Compound, Space group, System, Theory, Remark, Result, experiment
AgMnO2, C2/m, "(100) surface, 10.7 Å film", vdW-DF-C09, not the ground state, ionization potential 4.6 eV, -
tetragonal ordered SrS0.2Se0.8, No. 139, -, rMS-RPBEl, -, direction-averaged hole mass mh (harmonic mean) 0.502 m0, -
monoclinic ordered InAs0.2Sb0.8, No. 8, "neutral Sb-site vacancy (site 2 of 2), periodic cell with 30 atoms", r2SCAN meta-GGA, -, mean outward relaxation of the nearest neighbours around the defect -0.310 angstrom; maximum host-atom displacement Δr_max 0.970 angstrom, -
Y2BiO2, I4/mmm, "S substituting for O, 1 in 10", HSE06 hybrid DFT, -, ΔE_sub 4.8 eV, -
Ba3Sr3Ca8, P-1, "neutral Ca vacancy (next to 4 Ba, 6 Ca and 2 Sr), 28-atom cell", r2SCAN meta-GGA, -, mean outward relaxation of the nearest neighbours around the defect -0.015 angstrom; maximum host-atom displacement Δr_max 0.210 angstrom, -
MgCdS2, Pna21, "(100) surface, 10.6 Å film", HSE06 hybrid DFT, -, calculated Eg 3.3 eV, -
tetragonal ordered Ag3Ta0.5Nb0.5Te4, No. 115, "Mn-for-Ag substitution (site 1 of 3), 1 of 12 replaced", HSE06 hybrid DFT, -, net μ_spin per cell 4 μB; highest spin moment of any atom 4.239 μB, -
orthorhombic HfTi2N2, No. 71, -, r2SCAN+D3(BJ)-ATM+SOC, -, density of electronic states g(E) within roughly 0.2 eV on either side of the Fermi level 0.389 states/eV per atom, -
trigonal MgRh3In2, No. 164, "(10-10) surface, 11.6 Å slab", HSE06 hybrid DFT, -, density of electronic states g(E) within roughly 0.2 eV on either side of the Fermi level 0.258 states/eV per atom, -
Ti3RhPt2, -, "(110) surface slab, approximately 8 Å in thickness, {110}-oriented in the parent tetragonal frame, gold in place of the outermost platinum", DFT (PBEsol), -, density of electronic states g(E) within roughly 0.2 eV on either side of the Fermi level 1.285 states/eV per atom, -
rhombohedral Ba3MgLa3Se8, No. 166, "neutral Se-site vacancy (5-fold site), periodic cell with 30 atoms", r2SCAN meta-GGA, -, density of electronic states g(E) within roughly 0.4 eV on either side of the Fermi level 0.392 states/eV per atom, -
hexagonal ordered BaZnSi0.5Sn0.5, No. 187, "Sr-for-Ba substitution, 1 of 8 replaced", optB88-vdW, -, density of electronic states g(E) within roughly 0.4 eV on either side of the Fermi level 0.383 states/eV per atom, -
monoclinic Ga2Ge2O7, No. 14, "(010) surface, 14.6 Å slab", DFT-LDA, -, calculated lowest direct band-gap energy E_dir 1.993 eV, -
MnRhP, Pnma, "(010) surface, 7.2 Å film", DFT (PBEsol), -, surface energy σ 2.1 J m⁻², -
tetragonal CdRh2O4, No. 141, "Ir-for-Rh substitution, 1 of 8 replaced", PET-MAD-S 1.6 (machine-learned potential), -, ΔE_sub 0.8 eV, -
FePt3Ni4, Immm, -, DFT-LDA, -, magnetic moment 0.8 μB/atom, -
orthorhombic TaPt, No. 51, "(001) surface, 14.9 Å slab", rev-vdW-DF2, doubtful: it includes the strain energy of another functional's geometry, surface energy σ 2.7 J m⁻², -
zinc-blende boron arsenide, -, "Hg-for-B substitution, 1 of 16 replaced", GFN1-xTB (tight binding), -, calculated largest eigenvalue gap in the neighborhood of the Fermi level 1.011 eV; calculated energy gap between occupied and unoccupied states 0.000 eV, "undoped BAs (zincblende, F-43m): band gap 1.82 eV"
HfCo6Zn5, -, "(010) surface slab, roughly 12 Å in thickness, a {110} face of the cubic parent, outermost zinc substituted with lithium", HSE06 hybrid DFT, -, density of electronic states g(E) within roughly 0.2 eV on either side of the Fermi level 0.258 states/eV per atom; spin polarization near EF 20.83 %; highest spin moment of any atom 1.903 μB, -
trigonal PbSn2S3, No. 164, "(11-20) surface, 8.2 Å slab", PET-MAD-S 1.6 (machine-learned potential), -, surface energy σ 0.1 J m⁻², -
tetragonal ordered SnTe0.5Se0.5, No. 123, -, DFT (PBEsol), -, calculated Eg 0.0 eV, -
Cu3AsS4, P-43m, "neutral As-on-S antisite, 32-atom cell", r2SCAN meta-GGA, -, mean outward relaxation of the nearest neighbours around the defect 0.065 angstrom; maximum host-atom displacement Δr_max 0.114 angstrom, -
orthorhombic Ti2VO4, No. 43, "(100) surface, 7.1 Å slab", DFT (PBEsol), -, vacuum work function 4.0 eV, -
orthorhombic Nb5SeO, No. 65, -, HSE06+D3(BJ), doubtful: it relaxed to a cell whose proportions differ from the given one's by over 8%, volume per atom 16 Å³/atom, -